According to optPBE-vdW, Pt4Ni5 in I4/mmm (remark: doubtful: it includes the strain energy of another functional's geometry) has a formation energy from the elements of 0.0 eV atom⁻¹.
According to HSE06 hybrid DFT, MoSe8Sn2W in P3m1 has a calculated band gap of 0.0 eV.
According to MACE-MPA-0 (machine-learned potential), Ga3Mn2Ni in P4/mmm has a C44 of 78.54 GPa, a Hill-averaged Poisson ratio of 0.326, an aggregate compressional wave velocity VP of 4.997 km/s, a vt (polycrystal) of 2.539 km/s and a Debye temperature from elastic constants of 356.7 K.
According to optB88-vdW, Au3Sc2Y in P4/mmm has a formation energy from the elements of -0.9 eV atom⁻¹.
At the mBEEF level, AsCd4P2Rb in R-3m shows a formation energy from the elements of -0.3 eV atom⁻¹.
According to r²SCAN+D3(BJ), C5H10N10S2 in P-1 (remark: doubtful: two programs disagree under rVV10) has a unit-cell edge length b of 8.291 Å.
According to DFT-LDA, Ge3Ta5Ti in R3 (+1.6% biaxial strain parallel to (0001), zero out-of-plane strain) has a calculated band gap of 0.0 eV.
At the evGW@r²SCAN level, Cs3FS in Pm-3m (fixed Rb3SF cell) (remark: doubtful: the result may have an error that comes from the set-up or the analysis) shows a strong-absorption onset (α = 10 μm⁻¹) of 5.339 eV, a reflectance at 589 nm of 8.872 %, a real refractive index (589 nm) of 1.849, a real refractive index (193 nm) of 2.444 and an extinction coefficient at 193 nm of 0.682.
According to DFT-LDA, TaVSi2As2 in P4mm has a DOS within ~0.2 eV of EF of 0.250 states/eV per atom.
According to mBEEF, La4SbSiTe2 in Imma (remark: doubtful: it includes the strain energy of another functional's geometry) has a formation energy from the elements of -1.4 eV atom⁻¹.
At the HSE06 hybrid DFT level, Pb4PtS2Se3 in R3m shows a calculated band gap of 0.0 eV.
According to MS2, AgAuGa8 in C222 (remark: doubtful) has a DOS within ~0.2 eV of EF of 0.379 states/eV per atom.
According to r²SCAN+rVV10, CrIBr2 in C2 (spins ferromagnetic) has a magnetization M of 0.8 μB/atom.
According to rev-vdW-DF2, Hf3S3Se7Sn2 in P3m1 has a calculated band gap of 0.4 eV.
At the mBJ level, AlO8RbSe2 in P-3m1 (under 8 GPa) shows a calculated band gap of 5.6 eV.
At the vdW-DF2 level, CdClI in C2/m shows a calculated band gap of 1.9 eV.
At the HISS level, C4H8N2O2Se in P-1 (under 1.5 GPa) shows a calculated smallest direct gap of 3.708 eV and a hole effective mass (harmonic mean over directions) of 2.891 m_e.
According to PET-OMat-S (machine-learned potential), AsLaPt5 in P4/mmm has a formation energy from the elements of -0.6 eV atom⁻¹.
At the PET-OMat-S (machine-learned potential) level, CoPdSi2Zr2 in C2/m (remark: without LO-TO splitting) shows an ω_max(Γ) of 371 cm⁻¹.
At the AM05 level, Al6CoPtRh4 in P4/mmm (remark: doubtful: it includes the strain energy of another functional's geometry) shows a formation energy from the elements of -1.0 eV atom⁻¹.
According to MACE-MPA-0 (machine-learned potential), Hf2Al2C3 in C2/m has an isotropic shear modulus μ (Hill approximation) of 113.5 GPa, a VRH Young's modulus of 281.1 GPa, a Hill-averaged Poisson ratio of 0.238, an aggregate compressional wave velocity VP of 6.299 km/s, a vt (polycrystal) of 3.695 km/s and a Debye temperature from elastic constants of 522.0 K.
According to DFT (PBEsol), HgRb2Se2 in C2/m (fixed Cs2HgSe2 cell) has an average electron effective mass of 0.34 m_e.
At the r²SCAN+D3(BJ) level, SeV2 in P4/nmm (+1.6% strain applied along the [001] axis) shows an average strain perpendicular to the loading direction of -0.116 %.
According to RPA@PBEsol, CoNiC2 in Pm (remark: doubtful: it includes the strain energy of another functional's geometry) has a formation energy from the elements of 0.7 eV atom⁻¹.
According to SOGGA, PbS2Zn in P4/mmm has a bulk modulus of 71 GPa.
At the BLYP level, Ag5BiO5 in C2/m (+0.8% equibiaxial strain in (001)) shows a DOS within ~0.4 eV of EF of 0.386 states/eV per atom.
At the DFT-LDA level, C6H9N3Se2 in P21 shows a hole effective mass (harmonic mean over directions) of 1.893 m_e.
At the r2SCAN meta-GGA level, Ba5Mn5O13 in P4/m shows a magnetization M of 0.8 μB/atom.
At the AM05 level, Ge2HgS2Te in P-3m1 (under 1.5 GPa) shows a DOS within ~0.2 eV of EF of 0.102 states/eV per atom.
At the DFT (PBEsol) level, AgCo4 in I4/m (-3% biaxial strain in the (001) plane) shows a length of lattice vector a of 5.503 Å, a lattice constant c of 3.757 Å, a theoretical density of 10.03 g cm⁻³, an average distance from each atom to its closest neighbor of 2.371 Å, a smallest first-neighbour distance of silver of 2.537 Å and a d_max from Ag to its first coordination shell of 2.559 Å.
At the DFT (PBEsol) level, Ag2SSe2Sn in Cmc21 shows a calculated band gap of 0.0 eV.
According to MACE-MPA-0 (machine-learned potential), Fe14CoNi in I4/mmm has a formation energy from the elements of 0.0 eV atom⁻¹.